According to r2SCAN-D4/SMD//B3LYP-D4, HF$_{2}$⁻-driven scission of the Si–P bond of SiF$_{3}$–PH$_{2}$, a cluster model of P-doped silicon, in aqueous solution (3 further explicit waters, etchant at 1 mol/L, associative path) (remark: this method missed its lab check) has a G(reactant complex) − G(separated reactants) at 25 °C of 31.0 kJ/mol, a ΔG for forming the first intermediate, an adduct, from the separate reactants at 25 °C of -20.8 kJ/mol, a Gibbs free energy of TS2 (Si–F bond formation with H transfer) relative to the separated reactants at 25 °C of 0.5 kJ/mol, a G$_{rel}$ of intermediate 2 (adduct, 25 °C, reference: reactants at infinite separation) of -19.6 kJ/mol, a G$_{rel}$ of the 3rd TS (2 H transfers, T = 25 °C, separated reactants as reference) of -19.9 kJ/mol and a Gibbs free energy of the third intermediate (adduct) relative to the separated reactants at 25 °C of -97.0 kJ/mol.
At the ωB97M-V/SMD//B3LYP-D4 level, Si–N bond cleavage by aqueous OH⁻ in the silicon nitride cluster model Si(OH)$_{3}$-NHSiF$_{3}$ (3 further explicit waters, etchant at 1 mol/L, associative path) (remark: this method missed its lab check) shows a G(reactant complex) − G(separated reactants) at 25 °C of -22.5 kJ/mol, a relative Gibbs energy of TS1 (Si-O bond forming and H transfer, 25 °C, separated reactants taken as zero) of 36.2 kJ/mol and a relative Gibbs energy of the intermediate adduct (25 °C, separated reactants taken as zero) of 0.8 kJ/mol.
According to r2SCAN-D4/SMD//B3LYP-D4, the aqueous reaction SiF$_{2}$NH(SiH$_{2}$NH) (ring cluster model of silicon nitride) + OH⁻ with Si–N cleavage at SiF$_{2}$-NH (3 further explicit waters, etchant at 1 mol/L, associative path) (remark: this method missed its lab check) has a G(reactant complex) − G(separated reactants) at 25 °C of 32.6 kJ/mol, a relative Gibbs energy of TS1 (Si-O bond forming and H transfer, 25 °C, separated reactants taken as zero) of 33.3 kJ/mol, a relative Gibbs energy of the intermediate adduct (25 °C, separated reactants taken as zero) of -56.0 kJ/mol, a free energy at 25 °C of the transition state TS2 for Si–N cleavage with 2-fold H transfer relative to the reactants at infinite separation of -57.8 kJ/mol and a Gibbs free energy of the product complex relative to the separated reactants at 25 °C of -157.8 kJ/mol.
At the ωB97M-V/C-PCM//B3LYP-D4 level, the aqueous cleavage of the Si-N bond of SiCl(OH)2-NHSiH3 (a cluster model of nitride with leftover Cl) by HF2⁻ with NH4⁺ (3 further explicit waters, etchant at 1 mol/L, its parts already together, associative path) (remark: this method missed its lab check) shows a G(reactant complex) − G(separated reactants) at 25 °C of 13.4 kJ/mol, a relative Gibbs energy of TS1 (Si-F bond forming and H transfer, 25 °C, separated reactants taken as zero) of 37.8 kJ/mol, a ΔG for forming the first intermediate, an adduct, from the separate reactants at 25 °C of 4.0 kJ/mol, a G$_{rel}$ of the 2nd TS (2 H transfers, T = 25 °C, zero at isolated reactants) of 24.9 kJ/mol, a G$_{rel}$ of intermediate 2 (adduct, 25 °C, reference: reactants at infinite separation) of -7.8 kJ/mol and a Gibbs energy ΔG of the Si–N bond-breaking transition state TS3 at 25 °C referenced to infinitely separated reactants of 6.1 kJ/mol.
According to r2SCAN-D4/SMD//B3LYP-D4, the aqueous cleavage of the Si-C bond of Si(OH)3-C6H5 (a cluster model of a low-k film, as made or after a plasma) by OH⁻ (3 further explicit waters, etchant at 1 mol/L, associative path) (remark: this method missed its lab check) has a G(reactant complex) − G(separated reactants) at 25 °C of -16.8 kJ/mol, an activation free energy from the separated reactants to the first transition state (Si–O bond formation) at 25 °C of 34.3 kJ/mol, a relative Gibbs energy of the intermediate adduct (25 °C, separated reactants taken as zero) of 20.4 kJ/mol, a ΔG(isolated reactants → transition state 2) for Si–C cleavage accompanied by H transfer at 25 °C of 101.8 kJ/mol and a Gibbs free energy of the product complex relative to the separated reactants at 25 °C of -114.1 kJ/mol.
At the ωB97M-V/SMD//B3LYP-D4 level, the aqueous cleavage of the Si-O bond of Si(CH3)2-O in the ring Si(CH3)2O(SiH2O) (a cluster model of a low-k organosilicate) by water (helped by H3PO4) (3 further explicit waters, etchant at 1 mol/L, associative path) (remark: this method missed its lab check) shows a G(reactant complex) − G(separated reactants) at 25 °C of 24.7 kJ/mol, a relative Gibbs energy of the intermediate adduct (25 °C, separated reactants taken as zero) of 36.4 kJ/mol and a free energy at 25 °C of the transition state TS2 for Si–O cleavage with 2-fold H transfer relative to the reactants at infinite separation of 46.8 kJ/mol.
At the ωB97M-V/SMD//B3LYP-D4 level, Ge-H cleavage, GeH$_{2}$(SiH$_{3}$)-H cluster for SiGe, OH⁻ with N(CH$_{3}$)$_{4}$⁺, aqueous (3 further explicit waters, etchant at 1 mol/L, its parts already together, direct path with no adduct) (remark: this method missed its lab check) shows a G(reactant complex) − G(separated reactants) at 25 °C of 23.7 kJ/mol, a G(intermediate) − G(separated reactants) at 25 °C (bond broken, new group on the center) of 108.1 kJ/mol and a Gibbs free energy of the product complex relative to the separated reactants at 25 °C of 15.4 kJ/mol.
According to PBE0-D3(BJ)/SMD//B3LYP-D4, Si–Si bond rupture in aqueous medium with OH⁻ as the etching species (silicon represented by the cluster SiH$_{2}$(SiH$_{3}$)–SiH$_{3}$) (2 further explicit waters, etchant at 1 mol/L, associative path) (remark: this method missed its lab check) has a G(reactant complex) − G(separated reactants) at 25 °C of 32.4 kJ/mol, an activation free energy from the separated reactants to the first transition state (Si–O bond formation) at 25 °C of 41.5 kJ/mol, a ΔG for forming the first intermediate, an adduct, from the separate reactants at 25 °C of 26.4 kJ/mol, a ΔG(separated reactants → TS2) for Si–Si bond cleavage at 25 °C of 42.7 kJ/mol, a second-intermediate free energy referenced to the free reactants (bond broken, entering group bonded to the centre, 25 °C) of 29.5 kJ/mol and a Gibbs free energy change at 25 °C from the isolated reactants to the third transition state (transfer of hydrogen) of 28.6 kJ/mol.
According to ωB97M-V/C-PCM//B3LYP-D4, the breaking of the In-P bond in a cluster model of InP, In(OH)$_{2}$(H$_{2}$O)-PH$_{2}$, on reaction with OH⁻ in the aqueous phase (4 further explicit waters, etchant at 1 mol/L, hydrolysis) (remark: this method missed its lab check; includes the metal's uptake of water; the metal may hold too few waters) has a G(reactant complex) − G(separated reactants) at 25 °C of -62.0 kJ/mol, a free energy of TS1 with respect to the isolated reactants, In-P rupture, 25 °C of 40.6 kJ/mol, an intermediate Gibbs energy measured from the separated reactants, with the bond broken and no new group other than water on the metal, 25 °C of 35.8 kJ/mol, a ΔG‡(TS2, H transfer) measured from the separated reactants at 25 °C of 41.3 kJ/mol and a Gibbs free energy of the product complex relative to the separated reactants at 25 °C of -22.5 kJ/mol.
At the ωB97M-V/C-PCM//B3LYP-D4 level, the splitting of GeH$_{2}$(OH)-SiH$_{3}$ (model cluster for SiGe) at its Ge–Si bond by the OH⁻ anion together with the N(CH$_{3}$)$_{4}$⁺ cation in aqueous medium (3 further explicit waters, etchant at 1 mol/L, its parts already together, associative path) (remark: this method missed its lab check) shows a G(reactant complex) − G(separated reactants) at 25 °C of 1.7 kJ/mol, a relative Gibbs energy of TS1 (Ge-O bond forming and H transfer, 25 °C, separated reactants taken as zero) of 28.2 kJ/mol, a ΔG for forming the first intermediate, an adduct, from the separate reactants at 25 °C of 24.4 kJ/mol, a Gibbs energy at 25 °C of the second transition state, where the germanium–silicon bond breaks, referenced to infinitely separated reactants of 75.4 kJ/mol, a second-intermediate free energy referenced to the free reactants (bond broken, entering group bonded to the centre, 25 °C) of 54.3 kJ/mol and a Gibbs free energy change at 25 °C from the isolated reactants to the third transition state (transfer of hydrogen) of 69.9 kJ/mol.
At the r2SCAN-D4/SMD//B3LYP-D4 level, Si-O scission of Si(C$_{6}$H$_{5}$)(OH)$_{2}$-OSiH$_{3}$ by H2O aided by H$_{3}$PO$_{4}$ in water, modelling a low-k film or a silane-derived monolayer (3 further explicit waters, etchant at 1 mol/L, associative path) (remark: this method missed its lab check) shows a G(reactant complex) − G(separated reactants) at 25 °C of 9.8 kJ/mol, an activation free energy from the separated reactants to the first transition state (Si–O bond formation) at 25 °C of 74.8 kJ/mol, a ΔG for forming the first intermediate, an adduct, from the separate reactants at 25 °C of 61.6 kJ/mol, a G$_{rel}$ of intermediate 2 (adduct, 25 °C, reference: reactants at infinite separation) of 73.8 kJ/mol and a Gibbs free energy of the product complex relative to the separated reactants at 25 °C of 25.2 kJ/mol.
According to PBE0-D3(BJ)/SMD//B3LYP-D4, aqueous Ti-O scission with F⁻ as the etching species (Ti(OH)$_{3}$-OTi(OH)$_{3}$ cluster for TiO$_{2}$) (no further explicit waters, etchant at 1 mol/L, a path on which the metal first binds the new group) (remark: this method missed its lab check; includes the metal's uptake of water; the metal may hold too few waters; with so few waters the separated reactants lie too high, so the etchant seems too reactive; forms with a further bridge, which can be much lower, were left out) has a G(reactant complex) − G(separated reactants) at 25 °C of -76.1 kJ/mol, an activation free energy from the separated reactants to the first transition state (Ti–F bond formation) at 25 °C of -54.0 kJ/mol, a Gibbs free energy change from the separated reactants to the bond-intact intermediate bearing a new non-water ligand on the metal center at 25 °C of -93.6 kJ/mol, a Gibbs energy at 25 °C of the second transition state, where the titanium–oxygen bond breaks, referenced to infinitely separated reactants of -41.9 kJ/mol and a Gibbs free energy of the product complex relative to the separated reactants at 25 °C of -65.7 kJ/mol.
At the ωB97M-V/C-PCM//B3LYP-D4 level, the oxidation reaction of SiH(GeH$_{3}$)(OH)-GeH$_{3}$ (cluster representation of SiGe) at its Si–Ge bond with the aqueous H$_{2}$O$_{2}$/F⁻ system (3 further explicit waters, etchant at 1 mol/L, its parts already together, multistep oxidation) (remark: this method missed its lab check) shows a G(reactant complex) − G(separated reactants) at 25 °C of 13.4 kJ/mol, a relative Gibbs energy of TS1 (Si-O bond forming and H transfer, 25 °C, separated reactants taken as zero) of 48.0 kJ/mol, a relative Gibbs energy of the intermediate adduct (25 °C, separated reactants taken as zero) of 38.3 kJ/mol, a ΔG$_{TS2}$ relative to the separated reactants, concerted Ge-O formation, Si-Ge and O-O scission and 2 H transfers, 25 °C of 59.8 kJ/mol and a Gibbs free energy of the product complex relative to the separated reactants at 25 °C of -434.1 kJ/mol.
At the ωB97M-V/SMD//B3LYP-D4 level, HF attack on a SiF$_{3}$-OSiH$_{3}$ cluster representing SiO$_{2}$ with Si–O bond rupture in aqueous medium (no further explicit waters, etchant at 1 mol/L, associative path) (remark: this method missed its lab check) shows a G(reactant complex) − G(separated reactants) at 25 °C of 13.9 kJ/mol, a relative Gibbs energy of TS1 (Si-F bond forming and H transfer, 25 °C, separated reactants taken as zero) of 102.0 kJ/mol, a relative Gibbs energy of the intermediate adduct (25 °C, separated reactants taken as zero) of 16.3 kJ/mol and a Gibbs free energy of the product complex relative to the separated reactants at 25 °C of 18.2 kJ/mol.
According to ωB97M-V/C-PCM//B3LYP-D4, the hydrolysis of the Si–H bond of SiH$_{2}$(OH)-H in water (3 further explicit waters, in pure water, associative path) (remark: this method missed its lab check) has a G(reactant complex) − G(separated reactants) at 25 °C of 8.2 kJ/mol, a relative Gibbs energy of the intermediate adduct (25 °C, separated reactants taken as zero) of 101.4 kJ/mol, a free energy of the Si–H cleavage/H-transfer transition state TS2 at 25 °C relative to the reactants at infinite separation of 110.3 kJ/mol and a Gibbs free energy of the product complex relative to the separated reactants at 25 °C of -72.1 kJ/mol.
According to ωB97M-V/SMD//B3LYP-D4, hydrolysis of SiH(CH$_{3}$)$_{2}$-OSiH$_{3}$ at the Si-O bond by H2O with H$_{3}$PO$_{4}$ as helper, in water (cluster model of a silylated oxide or low-k film) (3 further explicit waters, etchant at 1 mol/L, associative path) (remark: this method missed its lab check) has a G(reactant complex) − G(separated reactants) at 25 °C of 23.8 kJ/mol, a first transition-state Gibbs energy referenced to infinitely separated reactants (silicon–oxygen bond formation and 2 hydrogen transfers, 25 °C) of 94.3 kJ/mol, a relative Gibbs energy of the intermediate adduct (25 °C, separated reactants taken as zero) of 91.6 kJ/mol and a Gibbs free energy of the product complex relative to the separated reactants at 25 °C of 35.0 kJ/mol.
At the r2SCAN-D4/SMD//B3LYP-D4 level, the aqueous cleavage of the Al-N bond of Al(OH)F(H2O)-NHAl(OH)2(H2O) (a cluster model of AlN) by HF2⁻ (3 further explicit waters, etchant at 1 mol/L, a path on which the metal first binds the new group) (remark: this method missed its lab check; includes the metal's uptake of water; the metal may hold too few waters; forms with a further bridge, which can be much lower, were left out) shows a G(reactant complex) − G(separated reactants) at 25 °C of -31.5 kJ/mol, a relative Gibbs energy of TS1 (Al-F bond forming and H transfer, 25 °C, separated reactants taken as zero) of -1.2 kJ/mol, a ΔG for forming the first intermediate, with the bond unbroken and a new non-water ligand on the metal, from the separate reactants at 25 °C of -55.1 kJ/mol, a Gibbs free energy of TS2 (Al–F bond formation) relative to the separated reactants at 25 °C of -21.9 kJ/mol, a relative Gibbs energy ΔG of INT2 (bond uncleaved, incoming non-water group bound to the metal, 25 °C, separated reactants as zero) of -75.1 kJ/mol and a Gibbs free energy of the product complex relative to the separated reactants at 25 °C of -110.4 kJ/mol.
At the ωB97M-V/C-PCM//B3LYP-D4 level, the Ti-N bond-breaking reaction in wet etching of an oxidized titanium nitride surface (modeled as the cluster Ti(OH)$_{3}$-NHTi(OH)$_{3}$) by aqueous HCl (3 further explicit waters, etchant at 1 mol/L, its parts already together, a path on which the metal first binds the new group) (remark: this method missed its lab check; includes the metal's uptake of water; the metal may hold too few waters; forms with a further bridge, which can be much lower, were left out) shows a G(reactant complex) − G(separated reactants) at 25 °C of -81.6 kJ/mol, a Gibbs free energy change from the separated reactants to the bond-intact intermediate bearing a new non-water ligand on the metal center at 25 °C of -84.3 kJ/mol and a Gibbs free energy of the product complex relative to the separated reactants at 25 °C of -136.4 kJ/mol.
At the LC-ωPBE-D3(BJ)/SMD//B3LYP-D4 level, the aqueous cleavage of the Ge-Si bond of Ge(SiH3)3-SiH3 (a cluster model of SiGe) by NH2O⁻ (3 further explicit waters, etchant at 1 mol/L, direct path with no adduct) (remark: this method missed its lab check) shows a G(reactant complex) − G(separated reactants) at 25 °C of 30.2 kJ/mol, a G(intermediate) − G(separated reactants) at 25 °C (bond broken, new group on the center) of 135.0 kJ/mol, a Gibbs free energy of TS2 (Ge–O bond formation with H transfer) relative to the separated reactants at 25 °C of 148.3 kJ/mol and a Gibbs free energy of the product complex relative to the separated reactants at 25 °C of 66.2 kJ/mol.
At the ωB97M-V/C-PCM//B3LYP-D4 level, the aqueous cleavage of the Si-F bond of Si(SiH3)3-F (a cluster model of silicon after a halogen's etch) by acid hydrolysis with H3O⁺ (4 further explicit waters, etchant at 1 mol/L, associative path) (remark: this method missed its lab check; probably too high, as the hydronium must stay beside the bond) shows a G(reactant complex) − G(separated reactants) at 25 °C of 36.9 kJ/mol, a relative Gibbs energy of the intermediate adduct (25 °C, separated reactants taken as zero) of 79.9 kJ/mol and a Gibbs free energy of the product complex relative to the separated reactants at 25 °C of 57.9 kJ/mol.
According to ωB97M-V/SMD//B3LYP-D4, the HCl-assisted oxidation by H$_{2}$O$_{2}$ in water of the Si-Ge bond in a Si(OH)$_{3}$-GeH$_{3}$ cluster representing SiGe (3 further explicit waters, etchant at 1 mol/L, its parts already together, multistep oxidation) (remark: this method missed its lab check) has a G(reactant complex) − G(separated reactants) at 25 °C of 12.8 kJ/mol, a first transition-state Gibbs energy referenced to infinitely separated reactants (silicon–oxygen bond formation and 2 hydrogen transfers, 25 °C) of 57.5 kJ/mol, a relative Gibbs energy of the intermediate adduct (25 °C, separated reactants taken as zero) of 51.7 kJ/mol, a G$_{rel}$ of TS2 (Ge–O formation, Si–Ge and O–O scission, H-transfer, 25 °C, zero at isolated reactants) of 94.3 kJ/mol and a Gibbs free energy of the product complex relative to the separated reactants at 25 °C of -471.2 kJ/mol.
At the ωB97M-V/C-PCM//B3LYP-D4 level, the aqueous cleavage of the Al-N bond of Al(OH)F(H2O)-NHAl(OH)2(H2O) (a cluster model of AlN) by H3PO4 (3 further explicit waters, etchant at 1 mol/L, a path on which the metal first binds the new group) (remark: this method missed its lab check; includes the metal's uptake of water; the metal may hold too few waters; forms with a further bridge, which can be much lower, were left out) shows a G(reactant complex) − G(separated reactants) at 25 °C of -23.5 kJ/mol, an activation free energy from the separated reactants to the first transition state (Al–O bond formation) at 25 °C of -24.7 kJ/mol, a Gibbs free energy change from the separated reactants to the bond-intact intermediate bearing a new non-water ligand on the metal center at 25 °C of -86.8 kJ/mol and a Gibbs free energy of the product complex relative to the separated reactants at 25 °C of -118.3 kJ/mol.
At the ωB97M-V/C-PCM//B3LYP-D4 level, the aqueous cleavage of the Si-B bond of SiH2(OH)-BH3⁻ (a cluster model of boron-doped silicon) by HF2⁻ with NH4⁺ (3 further explicit waters, etchant at 1 mol/L, its parts already together, direct path with no adduct) (remark: this method missed its lab check) shows a G(reactant complex) − G(separated reactants) at 25 °C of 18.4 kJ/mol, a free energy of TS1 (H transfer) relative to isolated reactants at 25 °C of 93.5 kJ/mol, a free energy ΔG$_{int}$ at 25 °C of the reaction intermediate prior to bond scission relative to the free reactants of 45.3 kJ/mol and a Gibbs free energy of the product complex relative to the separated reactants at 25 °C of -99.5 kJ/mol.
According to LC-ωPBE-D3(BJ)/SMD//B3LYP-D4, H$_{3}$O⁺-assisted cleavage of the In–N bond by HF in water for the In(NH$_{2}$)$_{2}$(NH$_{3}$)-NHIn(NH$_{2}$)$_{2}$(NH$_{3}$) cluster model of InN (3 further explicit waters, etchant at 1 mol/L, its parts already together, a path on which the metal first binds the new group) (remark: this method missed its lab check; includes the metal's uptake of water; the metal may hold too few waters; forms with a further bridge, which can be much lower, were left out) has a G(reactant complex) − G(separated reactants) at 25 °C of -419.5 kJ/mol, an activation free energy from the separated reactants to the first transition state (In–F bond formation) at 25 °C of -389.9 kJ/mol, a Gibbs free energy change from the separated reactants to the bond-intact intermediate bearing a new non-water ligand on the metal center at 25 °C of -438.2 kJ/mol, a Gibbs energy at 25 °C of the second transition state, where the indium–nitrogen bond breaks, referenced to infinitely separated reactants of -351.6 kJ/mol and a Gibbs free energy of the product complex relative to the separated reactants at 25 °C of -431.1 kJ/mol.
At the ωB97M-V/SMD//B3LYP-D4 level, the oxidation reaction of SiH(OH)$_{2}$-GeH$_{3}$ (cluster representation of SiGe) at its Si–Ge bond with the aqueous H$_{2}$O$_{2}$/F⁻ system (3 further explicit waters, etchant at 1 mol/L, its parts already together, multistep oxidation) (remark: this method missed its lab check) shows a G(reactant complex) − G(separated reactants) at 25 °C of 7.7 kJ/mol, an activation free energy from the separated reactants to the first transition state (Si–F bond formation) at 25 °C of 31.2 kJ/mol, a ΔG for forming the first intermediate, an adduct, from the separate reactants at 25 °C of 21.7 kJ/mol, a second-intermediate free energy referenced to the free reactants (bond broken, entering group bonded to the centre, 25 °C) of -7.8 kJ/mol, a Gibbs energy of the third transition state relative to the separated reactants (Ge-O forms, O-O breaks and 2 H transfers, 25 °C) of 43.2 kJ/mol and a Gibbs free energy of the product complex relative to the separated reactants at 25 °C of -466.4 kJ/mol.
At the ωB97M-V/C-PCM//B3LYP-D4 level, the aqueous cleavage of the Ge-O bond of Ge(GeH3)(OH)2-OGeH3 (a cluster model of germanium's native oxide) by HF with H3O⁺ (3 further explicit waters, etchant at 1 mol/L, its parts already together, associative path) (remark: this method missed its lab check) shows a G(reactant complex) − G(separated reactants) at 25 °C of 16.5 kJ/mol, a relative Gibbs energy of TS1 (Ge-F bond forming and H transfer, 25 °C, separated reactants taken as zero) of 21.8 kJ/mol, a ΔG for forming the first intermediate, an adduct, from the separate reactants at 25 °C of -9.4 kJ/mol, a ΔG‡(TS2, H transfer) measured from the separated reactants at 25 °C of 9.5 kJ/mol, a G$_{rel}$ of intermediate 2 (adduct, 25 °C, reference: reactants at infinite separation) of 10.9 kJ/mol and a Gibbs energy ΔG of the Ge–O bond-breaking transition state TS3 at 25 °C referenced to infinitely separated reactants of 18.1 kJ/mol.
According to LC-ωPBE-D3(BJ)/SMD//B3LYP-D4, neutral aqueous hydrolysis of Zr(OH)$_{3}$–OZr(OH)$_{3}$ (a cluster mimicking ZrO$_{2}$) at the Zr–O bond (1 further explicit water, in pure water, hydrolysis) (remark: this method missed its lab check; includes the metal's uptake of water; the metal may hold too few waters; forms with a further bridge, which can be much lower, were left out) has a G(reactant complex) − G(separated reactants) at 25 °C of -26.7 kJ/mol, a relative Gibbs free energy of the Zr–O cleavage TS at 25 °C (separated reactants = 0) of 21.9 kJ/mol and a Gibbs free energy of the product complex relative to the separated reactants at 25 °C of 18.0 kJ/mol.
At the PBE0-D3(BJ)/SMD//B3LYP-D4 level, the H$_{3}$PO$_{4}$-assisted hydrolysis of the Si-O bond of SiH$_{3}$-OH in aqueous solution (3 further explicit waters, etchant at 1 mol/L, associative path) (remark: this method missed its lab check) shows a G(reactant complex) − G(separated reactants) at 25 °C of 10.7 kJ/mol, a relative Gibbs energy of the intermediate adduct (25 °C, separated reactants taken as zero) of 53.5 kJ/mol and a Gibbs free energy of the product complex relative to the separated reactants at 25 °C of 13.7 kJ/mol.
According to ωB97M-V/SMD//B3LYP-D4, the aqueous cleavage of the Zr-O bond of Zr(OH)3-OZr(OH)3 (a cluster model of ZrO2) by OH⁻ (3 further explicit waters, etchant at 1 mol/L, hydrolysis) (remark: this method missed its lab check; includes the metal's uptake of water; the metal may hold too few waters; forms with a further bridge, which can be much lower, were left out) has a G(reactant complex) − G(separated reactants) at 25 °C of -119.1 kJ/mol and a relative Gibbs free energy of the Zr–O cleavage TS at 25 °C (separated reactants = 0) of -71.8 kJ/mol.
According to ωB97M-V/SMD//B3LYP-D4, the aqueous cleavage of the Mo-N bond of MoO2(OH)-NHMoO2OH (a cluster model of the oxidised surface of a nitride of Mo) by water (3 further explicit waters, in pure water, hydrolysis) (remark: this method missed its lab check; includes the metal's uptake of water; the metal may hold too few waters; forms with a further bridge, which can be much lower, were left out) has a G(reactant complex) − G(separated reactants) at 25 °C of -22.6 kJ/mol, a relative Gibbs free energy of the Mo–N cleavage TS at 25 °C (separated reactants = 0) of 1.1 kJ/mol and a Gibbs free energy of the product complex relative to the separated reactants at 25 °C of -81.8 kJ/mol.
According to LC-ωPBE-D3(BJ)/SMD//B3LYP-D4, the oxidative attack of Br$_{2}$ on the Ge–Si bond of the GeH$_{2}$(SiH$_{3}$)–SiH$_{3}$ cluster model of SiGe in water (3 further explicit waters, etchant at 1 mol/L, one-step oxidation) (remark: this method missed its lab check) has a G(reactant complex) − G(separated reactants) at 25 °C of 54.6 kJ/mol, a Gibbs energy of activation Δ‡G at 25 °C referenced to the separated reactants (Ge–Br and Si–Br bond making, Ge–Si and Br–Br bond breaking) of 124.9 kJ/mol and a Gibbs free energy of the product complex relative to the separated reactants at 25 °C of -253.3 kJ/mol.
At the ωB97M-V/SMD//B3LYP-D4 level, the aqueous cleavage of the Si-O bond of SiF3-OSi(OH)3 (a cluster model of SiO2) by HF2⁻ (6 further explicit waters, etchant at 1 mol/L, associative path) (remark: this method missed its lab check) shows a G(reactant complex) − G(separated reactants) at 25 °C of 9.1 kJ/mol, an activation free energy from the separated reactants to the first transition state (Si–F bond formation) at 25 °C of 18.7 kJ/mol, a ΔG for forming the first intermediate, an adduct, from the separate reactants at 25 °C of -26.6 kJ/mol, a Gibbs free energy of TS2 (Si–F bond formation with H transfer) relative to the separated reactants at 25 °C of -6.1 kJ/mol, a G$_{rel}$ of intermediate 2 (adduct, 25 °C, reference: reactants at infinite separation) of -43.4 kJ/mol and a Gibbs free energy of the third intermediate (adduct) relative to the separated reactants at 25 °C of -50.6 kJ/mol.